Calculated properties

compound  symmetry  functional  E_form [eV atom⁻¹]
DyKS2  R-3m, No. 166  HSE  -2.08
W2O3(PO4)2  P42/m  r2SCAN+rVV10  -2.31
HfGa8In2MnF36  C2, No. 5  r²SCAN  -2.97
Sc2As  I4/mmm, No. 139  r²SCAN  -1.07
AgBi2O6P  P21, No. 4  r2SCAN+rVV10  -1.65
Hf5O9S  P21/c, No. 14  r²SCAN  -3.57
HgCdZnS3HCl  P21/m, No. 11  HSE06+D3  -0.64
NaHfIr4AlSi2  P4/mmm  r²SCAN  -0.81
CdZn2F6  P42/mnm  r²SCAN  -2.54
Zr4SrC4O  P4/nmm, No. 129  r²SCAN  -1.30
Ti3ZrN4  Pm-3m, No. 221  r2SCAN+rVV10  -1.95
Al8Re5  I4/mmm, No. 139  r²SCAN  -0.31